| formula | space group | system | theory | remark | result |
|---|---|---|---|---|---|
| WCo₃Ni₂ | P-62m, hexagonal | - | DFT (r2SCAN) | - | crystallographic density D_x 11.61 g/cc; E_hull (compound itself excluded from the hull) 67 meV atom⁻¹; cohesive energy 5.21 eV atom⁻¹; DOS at E_F 0.41 per eV per atom |
| KCuSe₂ | P4/mbm, tetragonal | - | DFT (r2SCAN) | - | incompressibility 26 GPa |
| GdHf₃Ti₇PO₂₄ | P1, triclinic | - | DFT (r2SCAN) | the magnetic order is undecided | largest atom-resolved magnetic moment 6.84 Bohr magnetons; magnetization 0.20 T |
| (010) VRh₄Cd₄Zn surface | Cmmm, orthorhombic | sites: 1 | the study of adsorption in the RPA (on RPBE's orbitals and r2SCAN's structures) | - | CO adsorption energy (RPA) 0.06 eV |
| Tb₃Pd₃Ga₈ | Imm2, orthorhombic | - | DFT (r2SCAN) | - | atomic volume 18.1 Å³ per atom |
| Ba5SrPb2Ti3SnO18 | P1 | - | DFT (r2SCAN) | - | E_hull (compound itself excluded from the hull) 27 meV atom⁻¹ |
| CsK₇Si₈ | Pa-3, cubic | - | DFT (r2SCAN) | - | crystallographic density D_x 1.91 g/cc; E_hull (compound itself excluded from the hull) 34 meV atom⁻¹; cohesive energy 2.86 eV atom⁻¹ |
| LiAlSi₂As₄ | I-4, tetragonal | - | evGW0 | - | calculated band gap 2.10 eV |